Calculated properties

r2SCAN run on ordered Ba1.5Sr0.5Ge (P-62m, hexagonal) finished: volume = 37.5 Å^3/atom
r2SCAN run on Sc3SiB6 (P2/m, monoclinic) finished: volume = 11.0 Å^3/atom